Simulation summary

vdW-DF run on monoclinic ordered Hg0.2Zn0.8Te (Cm, monoclinic), neutral Hg antisite on the Te site (Hg_Te) (site 1 of 5), 30-atom cell (remark: doubtful) finished: calculated widest DOS gap near the Fermi level EF = 0.405 eV
PBEsol run on Na3Bi (Fm-3m) finished: formation enthalpy = -0.38 eV atom⁻¹ [observed: Na3Bi (P63/mmc): formation enthalpy -190.5 kJ/mol]
GLLB-SC run on (11-20)-oriented rhombohedral CdZnSeTe surface (R3m, rhombohedral), 8.6 Å film finished: calculated bandgap = 2.61 eV
PBE run on (001)-oriented wolframite-type InNbO4 surface, 10.4 Å film finished: calculated smallest valence-to-conduction band gap at the same k-point = 2.542 eV